Calculated properties

crystal & symmetry & case & functional & remark & electron affinity [eV] \\
\hline
VAgSrTe$_3$ & P2$_1$/m & (1 0 0) face, 7.6 Å thin film & DFT-HSE06 & - & 4.18 \\
strontium trisulfide (SrS$_3$) & Aea2 & (1 0 0) face, 10.1 Å thin film & rSCAN & - & 3.38 \\
HgZnS2 & Pmc21 & (010) surface, 20.7 Å film & DFT-r2SCAN & - & 4.70 \\
InSc$_2$Y$_3$N$_6$ & C2/m & (1 0 0) face, 10.0 Å thin film & HSE12 & - & 1.77 \\
ZrSrPI & R3m & (11$\bar{2}$0) face, 8.1 Å thin film & HSE12 & doubtful & 1.95 \\
silver aluminum selenide (AgAlSe$_2$) & P4$_2$/m & (1 0 1) face, 8.6 Å thin film & DFT-HSE06 & - & 3.08 \\
Bi$_4$Sb$_2$Se$_4$Te$_5$ & Cm & sheet, 2-layer-thick film & rVV10 & doubtful & 4.91 \\
InKS & Cmcm & (0 0 1) face, 15.0 Å thin film & HISS & - & 2.84 \\
Y$_3$LaS$_6$ & P2$_1$/m & (0 1 0) face, 6.0 Å thin film & DFT-PBEsol & - & 3.78 \\
TiMn2S6 & - & sheet & HISS & - & 5.41 \\
CsLiMgS2 & I-4m2 & (100) surface, 6.2 Å film & DFT-HSE06 & - & 2.47 \\
PtSnO$_4$ & - & $\mathrm{Ge_{Sn}}$ defect in a sheet, with 16.7% germanium & DFT-PBEsol & - & 5.22 \\
AgH$_3$NBr & P2$_1$/m & (0 1 0) face, 5.9 Å thin film & vdW-DF2 & - & 3.25 \\
BeRbI$_3$ & C2/m & (0 0 1) face, 6.0 Å thin film & DFT-PBEsol & - & 1.67 \\
HgCaO$_2$ & P6$_3$/mmc & (11$\bar{2}$0) face, 7.1 Å thin film & DFT-PBEsol & - & 2.57 \\
CdAuCs$_2$O & P2$_1$/m & (0 1 0) face, 9.7 Å thin film & DFT-HSE06 & - & 1.77 \\
AlInS$_2$Se & Cmc2$_1$ & sheet, 2-layer-thick film & rev-vdW-DF2 & - & 5.04 \\
Bi$_2$SnMg & I$\bar{4}$2d & (1 1 0) face, 11.9 Å thin film & DFT-r2SCAN & - & 4.26 \\
Mo$_2$S$_2$SeTe & Cm & sheet, 2-layer-thick film & DFT (LDA) & doubtful & 4.99 \\
HgAgSI & P2$_1$2$_1$2$_1$ & (0 1 0) face, 11.3 Å thin film & DFT-r2SCAN & - & 4.03 \\
YLiS$_2$ & I4$_1$/amd & (1 0 1) face, 9.7 Å thin film & DFT (LDA) & - & 3.70 \\
GeSi4 & I41/amd & (001) surface, 13.7 Å film, hydrogen-capped & DFT-PBEsol & - & 4.03 \\
BeMgSe$_2$ & Cm & (0 1 0) face, 5.8 Å thin film & DFT-HSE06 & - & 3.21 \\
SnPbS$_2$ & Pmmn & (1 0 0) face, 8.2 Å thin film & DFT-r2SCAN & - & 3.39 \\